Relaxed structures from a DFT study of Se on P's site at the In core of the 30° Shockley partial in InP (F-43m)

They can include metastable forms and reference structures, such as a clean host or a free molecule. Learned potentials proposed many of the starting structures, and made any amorphous part.

The defect in the perfect supercell (In288P287Se, charge -1), relaxed in r2SCAN:
576
Lattice="21.7031 -20.4618 0 21.7031 20.4618 0 0 0 16.707" pbc="T T T"
P 21.704 -17.902 0
In 24.117 -17.05 0
P 16.88 -14.488 0
P 24.113 -14.493 0
In 19.292 -13.637 0
In 26.525 -13.642 0
P 12.057 -11.08 0
P 19.29 -11.081 0
P 26.522 -11.084 0
In 14.468 -10.227 0
In 21.701 -10.229 0
In 28.932 -10.236 0.002
P 14.468 -7.671 0
P 21.701 -7.672 0
P 28.931 -7.675 0
In 9.646 -6.818 0
In 16.879 -6.819 0
In 24.11 -6.82 0
In 31.339 -6.834 0.016
P 9.646 -4.261 0
P 16.879 -4.262 0
P 24.11 -4.262 0
P 31.322 -4.272 -0.001
P 38.597 -4.272 0.021
In 4.826 -3.409 0
In 12.057 -3.409 0
In 19.289 -3.409 0
In 26.517 -3.407 0.001
P 4.824 -0.851 0
P 12.057 -0.852 0
P 19.291 -0.852 0
P 26.521 -0.851 0
P 33.76 -0.823 -0.001
P 40.997 -0.85 0
In 0.007 0.004 0
In 7.236 0 0
In 14.468 -0.001 0
In 21.701 0.001 0
In 28.927 0.008 0.006
In 36.182 0.015 0.016
P 7.234 2.558 0
P 14.469 2.557 0
P 21.703 2.558 0
P 28.935 2.563 0
P 36.172 2.566 0
In 9.646 3.408 0
In 16.88 3.407 0
In 24.113 3.412 0
In 31.344 3.419 0.001
In 38.586 3.419 0.002
P 9.645 5.967 0
P 16.881 5.966 0
P 24.115 5.969 0
P 31.348 5.974 0
In 12.057 6.813 0
In 19.293 6.816 0
In 26.525 6.823 0
In 33.759 6.826 0
P 12.056 9.376 0.001
P 19.295 9.376 0.001
P 26.527 9.38 0
In 14.473 10.208 0.007
In 21.707 10.229 -0.001
In 28.938 10.234 0
P 14.482 12.78 0.021
P 21.708 12.788 0.001
P 28.938 12.791 0
In 24.12 13.642 0
P 24.117 16.2 0
In 19.315 17.056 0.007
In 33.678 -3.351 0.137
In 20.501 -17.047 2.089
P 20.497 -14.491 2.088
P 27.73 -14.494 2.088
In 15.675 -13.635 2.089
In 22.909 -13.64 2.088
P 15.674 -11.08 2.088
P 22.906 -11.082 2.088
P 30.14 -11.086 2.089
In 10.851 -10.227 2.088
In 18.085 -10.228 2.088
In 25.316 -10.232 2.089
P 10.851 -7.671 2.088
P 18.084 -7.671 2.088
P 25.316 -7.674 2.088
P 32.549 -7.681 2.096
In 13.263 -6.818 2.088
In 20.495 -6.819 2.088
In 27.724 -6.823 2.091
In 34.954 -6.834 2.101
P 6.03 -4.261 2.088
P 13.262 -4.261 2.088
P 20.495 -4.262 2.088
P 27.721 -4.264 2.089
P 34.98 -4.272 2.107
In 8.442 -3.409 2.088
In 15.673 -3.409 2.088
In 22.904 -3.409 2.089
In 30.123 -3.406 2.102
In 37.387 -3.393 2.101
P 1.208 -0.851 2.089
P 8.441 -0.852 2.088
P 15.674 -0.852 2.088
P 22.906 -0.852 2.088
P 30.14 -0.85 2.089
P 37.383 -0.843 2.096
In 3.62 0.002 2.088
In 10.852 -0.001 2.088
In 18.085 0 2.088
In 25.315 0.003 2.09
In 32.544 0.019 2.102
In 39.8 0.009 2.091
P 3.618 2.559 2.088
P 10.851 2.557 2.088
P 18.086 2.557 2.088
P 25.319 2.56 2.088
P 32.553 2.57 2.089
P 39.79 2.563 2.089
In 6.029 3.41 2.088
In 13.263 3.407 2.088
In 20.497 3.409 2.088
In 27.728 3.415 2.09
In 34.966 3.42 2.091
P 13.263 5.966 2.089
P 20.499 5.967 2.088
P 27.731 5.971 2.088
P 34.966 5.974 2.088
In 8.438 6.816 2.089
In 15.676 6.812 2.09
In 22.91 6.821 2.088
In 30.142 6.825 2.089
P 15.68 9.373 2.094
P 22.911 9.378 2.088
P 30.143 9.382 2.088
In 10.848 10.219 2.091
In 18.091 10.226 2.089
In 25.322 10.232 2.088
P 18.091 12.786 2.091
P 25.322 12.789 2.088
In 20.505 13.639 2.089
In 27.734 13.643 2.088
P 20.505 16.197 2.094
In 22.918 17.054 2.09
P 21.704 -17.902 4.177
In 24.116 -17.05 4.177
P 16.88 -14.49 4.177
P 24.114 -14.492 4.177
In 19.292 -13.638 4.177
In 26.525 -13.642 4.177
P 12.057 -11.079 4.176
P 19.29 -11.081 4.177
P 26.523 -11.084 4.177
In 14.468 -10.227 4.177
In 21.701 -10.23 4.177
In 28.933 -10.234 4.178
P 14.468 -7.671 4.176
P 21.7 -7.672 4.177
P 28.933 -7.675 4.178
In 9.647 -6.818 4.176
In 16.879 -6.819 4.177
In 24.11 -6.82 4.177
In 31.34 -6.822 4.183
P 9.646 -4.261 4.176
P 16.878 -4.262 4.176
P 24.11 -4.262 4.177
P 31.346 -4.263 4.177
P 38.588 -4.263 4.179
In 4.827 -3.409 4.177
In 12.058 -3.409 4.176
In 19.289 -3.41 4.176
In 26.517 -3.408 4.18
In 33.754 -3.405 4.192
P 4.824 -0.851 4.176
P 12.057 -0.852 4.177
P 19.29 -0.852 4.176
P 26.523 -0.851 4.177
P 40.998 -0.85 4.178
P 33.76 -0.849 4.177
In 0.005 0.004 4.177
In 7.236 0 4.177
In 14.468 -0.001 4.177
In 21.7 0.001 4.177
In 28.931 0.005 4.179
In 36.17 0.01 4.183
P 7.234 2.558 4.177
P 14.469 2.557 4.176
P 21.702 2.558 4.176
P 28.936 2.561 4.177
P 36.172 2.564 4.178
In 9.646 3.408 4.177
In 16.881 3.407 4.177
In 24.113 3.412 4.177
In 31.344 3.419 4.18
In 38.585 3.417 4.178
P 9.645 5.967 4.177
P 16.882 5.966 4.178
P 24.115 5.969 4.176
P 31.348 5.974 4.177
In 12.057 6.815 4.177
In 19.293 6.818 4.177
In 26.525 6.823 4.177
In 33.759 6.826 4.177
P 12.057 9.375 4.178
P 19.295 9.377 4.178
P 26.527 9.38 4.176
In 14.468 10.224 4.179
In 21.707 10.23 4.177
In 28.938 10.234 4.176
P 14.472 12.785 4.179
P 21.706 12.788 4.178
P 28.938 12.791 4.176
In 16.884 13.64 4.178
In 24.119 13.642 4.177
P 24.119 16.2 4.178
In 19.299 17.055 4.179
In 20.5 -17.048 6.265
P 20.497 -14.491 6.265
P 27.731 -14.494 6.265
In 15.674 -13.636 6.265
In 22.909 -13.64 6.265
P 15.673 -11.08 6.265
P 22.907 -11.082 6.265
P 30.141 -11.085 6.265
In 10.851 -10.227 6.265
In 18.085 -10.228 6.265
In 25.317 -10.231 6.265
P 10.851 -7.67 6.265
P 18.084 -7.671 6.265
P 25.316 -7.673 6.265
P 32.554 -7.676 6.265
In 13.263 -6.818 6.265
In 20.494 -6.819 6.265
In 27.725 -6.821 6.265
In 34.964 -6.826 6.265
P 6.031 -4.262 6.265
P 13.262 -4.261 6.265
P 20.494 -4.262 6.265
P 27.728 -4.263 6.265
P 34.972 -4.267 6.265
In 8.442 -3.409 6.265
In 15.673 -3.409 6.265
In 22.903 -3.409 6.265
In 30.136 -3.407 6.265
In 37.382 -3.405 6.264
P 1.208 -0.851 6.265
P 8.441 -0.852 6.265
P 15.674 -0.852 6.265
P 22.907 -0.852 6.265
P 30.141 -0.85 6.265
P 37.38 -0.849 6.265
In 3.621 0.002 6.265
In 10.852 0 6.265
In 18.085 -0.001 6.265
In 25.316 0.003 6.265
In 32.549 0.007 6.265
In 39.793 0.007 6.265
P 3.618 2.559 6.265
P 10.852 2.558 6.265
P 18.086 2.557 6.265
P 25.319 2.56 6.265
P 32.554 2.562 6.265
P 39.79 2.562 6.265
In 6.029 3.41 6.265
In 13.263 3.407 6.265
In 20.497 3.41 6.265
In 27.728 3.414 6.265
In 34.964 3.419 6.265
P 13.264 5.966 6.265
P 20.499 5.968 6.265
P 27.731 5.971 6.265
P 34.965 5.973 6.265
In 8.439 6.817 6.265
In 15.675 6.816 6.265
In 22.91 6.82 6.265
In 30.141 6.827 6.265
P 15.677 9.376 6.265
P 22.912 9.378 6.265
P 30.143 9.383 6.265
In 10.848 10.226 6.265
In 18.088 10.228 6.264
In 25.323 10.232 6.265
P 18.088 12.788 6.264
P 25.322 12.789 6.265
In 20.502 13.641 6.264
In 27.734 13.643 6.265
P 20.501 16.199 6.265
In 22.914 17.054 6.265
In 31.34 -6.822 8.347
In 33.754 -3.405 8.337
In 36.17 0.01 8.346
P 21.704 -17.902 8.353
In 24.116 -17.05 8.353
P 16.88 -14.49 8.353
P 24.114 -14.492 8.353
In 19.292 -13.638 8.353
In 26.525 -13.642 8.353
P 12.057 -11.079 8.353
P 19.29 -11.081 8.353
P 26.523 -11.084 8.353
In 14.468 -10.227 8.353
In 21.701 -10.23 8.353
In 28.934 -10.234 8.352
P 14.468 -7.671 8.353
P 21.7 -7.672 8.353
P 28.933 -7.675 8.352
In 9.647 -6.818 8.353
In 16.879 -6.819 8.353
In 24.11 -6.82 8.353
P 9.646 -4.261 8.354
P 16.879 -4.262 8.353
P 24.109 -4.263 8.353
P 31.347 -4.263 8.353
P 38.589 -4.263 8.35
In 4.827 -3.409 8.353
In 12.058 -3.409 8.353
In 19.289 -3.41 8.354
In 26.517 -3.408 8.35
P 4.824 -0.851 8.353
P 12.057 -0.852 8.353
P 19.29 -0.852 8.354
P 26.523 -0.851 8.353
P 40.998 -0.85 8.351
P 33.76 -0.849 8.353
In 0.005 0.004 8.352
In 7.236 0 8.353
In 14.468 -0.001 8.353
In 21.701 0.001 8.353
In 28.931 0.005 8.351
P 7.234 2.558 8.353
P 14.469 2.557 8.353
P 21.703 2.558 8.353
P 28.936 2.561 8.353
P 36.172 2.564 8.352
In 9.646 3.408 8.353
In 16.88 3.407 8.353
In 24.113 3.412 8.353
In 31.344 3.419 8.35
In 38.585 3.417 8.352
P 9.645 5.967 8.353
P 16.882 5.966 8.352
P 24.115 5.969 8.353
P 31.348 5.974 8.353
In 12.057 6.815 8.352
In 19.293 6.818 8.353
In 26.525 6.823 8.353
In 33.759 6.826 8.353
P 12.057 9.375 8.351
P 19.295 9.377 8.352
P 26.527 9.38 8.353
In 14.468 10.224 8.351
In 21.707 10.23 8.352
In 28.938 10.234 8.353
P 14.472 12.785 8.35
P 21.706 12.788 8.351
P 28.938 12.791 8.353
In 16.884 13.64 8.351
In 24.119 13.642 8.353
P 24.118 16.2 8.352
In 19.299 17.055 8.351
In 20.501 -17.047 10.441
P 20.497 -14.491 10.441
P 27.73 -14.494 10.441
In 15.675 -13.636 10.441
In 22.909 -13.64 10.441
P 15.674 -11.08 10.441
P 22.906 -11.082 10.441
P 30.14 -11.086 10.441
In 10.851 -10.227 10.442
In 18.085 -10.228 10.441
In 25.316 -10.232 10.441
P 10.851 -7.671 10.442
P 18.084 -7.671 10.442
P 25.316 -7.674 10.441
P 32.549 -7.681 10.434
In 13.263 -6.818 10.442
In 20.495 -6.819 10.442
In 27.724 -6.823 10.439
In 34.955 -6.834 10.428
P 6.03 -4.261 10.442
P 13.262 -4.261 10.442
P 20.495 -4.262 10.442
P 27.721 -4.264 10.441
P 34.98 -4.272 10.423
In 8.442 -3.409 10.442
In 15.673 -3.409 10.442
In 22.904 -3.409 10.441
In 30.123 -3.406 10.428
In 37.387 -3.393 10.428
P 1.208 -0.851 10.441
P 8.441 -0.852 10.442
P 15.674 -0.852 10.442
P 22.906 -0.852 10.442
P 30.14 -0.85 10.441
P 37.383 -0.843 10.434
In 3.62 0.002 10.441
In 10.852 -0.001 10.442
In 18.085 0 10.442
In 25.315 0.003 10.44
In 32.544 0.019 10.428
In 39.8 0.009 10.438
P 3.618 2.559 10.441
P 10.851 2.557 10.441
P 18.086 2.557 10.442
P 25.319 2.56 10.441
P 32.553 2.57 10.441
P 39.79 2.563 10.441
In 6.029 3.41 10.442
In 13.263 3.407 10.442
In 20.497 3.409 10.441
In 27.728 3.415 10.44
In 34.966 3.42 10.439
P 13.263 5.966 10.441
P 20.498 5.967 10.441
P 27.731 5.971 10.441
P 34.966 5.974 10.441
In 8.438 6.816 10.441
In 15.676 6.812 10.44
In 22.91 6.821 10.441
In 30.142 6.825 10.441
P 15.68 9.373 10.435
P 22.911 9.378 10.441
P 30.143 9.382 10.442
In 10.848 10.219 10.438
In 18.091 10.226 10.44
In 25.322 10.232 10.441
P 18.091 12.786 10.438
P 25.322 12.789 10.441
In 20.505 13.639 10.44
In 27.734 13.643 10.441
P 20.505 16.197 10.436
In 22.918 17.054 10.44
In 33.678 -3.351 12.392
P 21.704 -17.902 12.53
In 24.116 -17.05 12.53
P 16.88 -14.488 12.53
P 24.113 -14.493 12.53
In 19.292 -13.637 12.53
In 26.524 -13.642 12.53
P 12.057 -11.08 12.53
P 19.29 -11.081 12.53
P 26.522 -11.084 12.53
In 14.468 -10.227 12.53
In 21.701 -10.229 12.53
In 28.932 -10.236 12.528
P 14.468 -7.671 12.53
P 21.701 -7.672 12.53
P 28.931 -7.675 12.529
In 9.646 -6.818 12.53
In 16.879 -6.819 12.53
In 24.11 -6.82 12.53
In 31.339 -6.834 12.514
P 9.646 -4.261 12.53
P 16.879 -4.262 12.53
P 24.11 -4.262 12.53
P 31.322 -4.272 12.531
P 38.597 -4.272 12.508
In 4.827 -3.409 12.53
In 12.057 -3.409 12.53
In 19.289 -3.409 12.53
In 26.517 -3.407 12.529
P 4.824 -0.851 12.53
P 12.057 -0.852 12.53
P 19.29 -0.852 12.53
P 26.521 -0.851 12.53
P 33.76 -0.823 12.531
P 40.997 -0.85 12.529
In 0.007 0.004 12.53
In 7.236 0 12.53
In 14.468 -0.001 12.53
In 21.701 0.001 12.53
In 28.927 0.008 12.525
In 36.182 0.015 12.513
P 7.234 2.558 12.53
P 14.469 2.557 12.53
P 21.702 2.558 12.53
P 28.935 2.563 12.53
P 36.172 2.566 12.529
In 9.646 3.408 12.53
In 16.88 3.407 12.53
In 24.112 3.412 12.53
In 31.344 3.419 12.529
In 38.587 3.419 12.528
P 9.645 5.967 12.53
P 16.881 5.966 12.53
P 24.115 5.969 12.53
P 31.348 5.974 12.53
In 12.057 6.813 12.53
In 19.293 6.816 12.529
In 26.525 6.823 12.53
In 33.759 6.826 12.53
P 12.057 9.376 12.529
P 19.295 9.376 12.528
P 26.527 9.38 12.53
In 14.473 10.208 12.523
In 21.708 10.229 12.53
In 28.938 10.234 12.53
P 14.483 12.78 12.508
P 21.708 12.788 12.528
P 28.938 12.791 12.53
In 16.9 13.628 12.532
In 24.12 13.642 12.529
P 24.117 16.2 12.53
In 19.315 17.056 12.523
In 20.503 -17.045 14.618
P 20.497 -14.489 14.618
P 27.729 -14.495 14.618
In 15.674 -13.636 14.618
In 22.909 -13.639 14.618
P 15.673 -11.08 14.618
P 22.907 -11.081 14.618
P 30.134 -11.088 14.618
In 10.851 -10.227 14.618
In 18.085 -10.228 14.618
In 25.318 -10.231 14.618
P 10.851 -7.671 14.618
P 18.084 -7.671 14.618
P 25.317 -7.673 14.619
P 32.529 -7.682 14.618
In 34.966 -6.992 14.618
In 13.263 -6.818 14.618
In 20.495 -6.819 14.618
In 27.726 -6.821 14.618
P 6.03 -4.262 14.618
P 13.262 -4.261 14.618
P 20.494 -4.262 14.618
P 27.724 -4.263 14.618
Se 34.967 -4.262 14.618
In 8.442 -3.409 14.618
In 15.673 -3.409 14.618
In 22.904 -3.409 14.618
In 30.123 -3.394 14.619
In 37.54 -3.351 14.618
P 1.207 -0.851 14.618
P 8.44 -0.852 14.618
P 15.674 -0.852 14.618
P 22.906 -0.852 14.618
P 30.132 -0.843 14.619
P 37.377 -0.824 14.618
In 3.62 0.001 14.618
In 10.852 -0.001 14.618
In 18.085 -0.001 14.618
In 25.315 0.004 14.619
In 32.533 0.015 14.619
In 39.807 0.018 14.618
P 3.617 2.558 14.618
P 10.851 2.558 14.618
P 18.086 2.557 14.618
P 25.318 2.56 14.618
P 32.553 2.566 14.618
P 39.791 2.569 14.618
In 6.029 3.409 14.618
In 13.263 3.407 14.618
In 20.497 3.409 14.618
In 27.727 3.415 14.618
In 34.965 3.418 14.618
P 13.263 5.967 14.618
P 20.498 5.968 14.618
P 27.731 5.971 14.618
P 34.965 5.973 14.618
In 8.437 6.813 14.618
In 15.675 6.813 14.618
In 22.91 6.82 14.618
In 30.141 6.826 14.618
P 15.677 9.376 14.618
P 22.911 9.378 14.618
P 30.143 9.382 14.618
In 10.842 10.208 14.618
In 18.092 10.219 14.618
In 25.323 10.232 14.618
P 18.098 12.781 14.618
P 25.322 12.79 14.618
In 20.511 13.641 14.618
In 27.734 13.643 14.618
P 20.501 16.199 14.618
In 22.916 17.054 14.618
In 16.9 13.628 16.704
